Simulation summary

Li4SrSe2I2 [P4/mmm], neutral I vacancy (8-fold site), 36-atom cell, from the pure elements by GGA-PBEsol => formation energy 3.74 eV
Nb2CN [R-3m, rhombohedral], neutral N vacancy defect, 28 atoms per supercell, pure elements as reference by r2SCAN+SOC (remark: doubtful: it includes the strain energy of another functional's geometry) => formation energy 1.49 eV
TaW2 [Fmmm, orthorhombic], neutral interstitial H atom, W-rich limit, 36-atom supercell by GGA-PBE => formation energy 0.15 eV
Cd4Hg2STe5 [P3m1, trigonal], neutral Cd vacancy defect (site 4 of 4), 36 atoms per supercell, pure elements as reference by WC (remark: doubtful: it includes the strain energy of another functional's geometry) => formation energy 2.97 eV
SnS2, neutral S-on-Sn antisite defect in a sheet, Sn-rich limit, 36-atom supercell by PET-MAD-S 1.6+D3(BJ) (machine-learned potential) => formation energy 4.11 eV
NbWMo2Se8 [Pmm2, orthorhombic], neutral Mo vacancy defect (site 2 of 2), 24 atoms per supercell, pure elements as reference by rev-vdW-DF2 => formation energy 5.08 eV
M'-type YTaO4, neutral Y-on-Ta antisite defect, 24 atoms per supercell, pure elements as reference by PW91 (remark: doubtful: it includes the strain energy of another functional's geometry) => formation energy 4.08 eV
GaAl6As7 [Cm, monoclinic], neutral As vacancy defect (site 6 of 7), 42 atoms per supercell, pure elements as reference by PET-OMat-S (machine-learned potential) => formation energy 3.70 eV
TlInS2-II [R-3m], neutral Tl vacancy, 28-atom cell, from the pure elements by GGA-PBEsol => formation energy 0.92 eV
Ga2AlN3 [P3m1], neutral N interstitial, 36-atom cell, from the pure elements by GGA-PBE => formation energy 4.13 eV
InGaAlAs3 [Pm, monoclinic], neutral As vacancy defect (site 2 of 6), 24 atoms per supercell, pure elements as reference by GGA-PBEsol => formation energy 2.92 eV
Pb6SnSe7 [I4/mmm, tetragonal], neutral Pb vacancy defect (site 2 of 3), 28 atoms per supercell, pure elements as reference by PET-OMAD-S (machine-learned potential) => formation energy 2.02 eV
CuInSn2P4 [I-4, tetragonal], neutral Sn vacancy defect (site 1 of 2), 32 atoms per supercell, pure elements as reference by PW91 (remark: doubtful: it includes the strain energy of another functional's geometry) => formation energy 3.06 eV
B3Al3P5As [Pmm2, orthorhombic], neutral interstitial As, 24 atoms per supercell, pure elements as reference by optB88-vdW (remark: doubtful: it includes the strain energy of another functional's geometry) => formation energy 3.74 eV
Pt2Ni2GeSi3 [Pm, monoclinic], neutral Si vacancy defect (next to 2 Ni, 4 Pt and 2 Si), 32 atoms per supercell, pure elements as reference by MACE-MPA-0 (machine-learned potential) => formation energy 1.56 eV
ordered YTe0.5Se0.5 [R-3m, rhombohedral], neutral Te vacancy defect, 28 atoms per supercell, pure elements as reference by TPSS (remark: doubtful: it includes the strain energy of another functional's geometry) => formation energy 3.38 eV